Within PBEsol, Ru2PtCuAl2 (Cmmm) is found to have a volume per atom of 13.2 Å³/atom.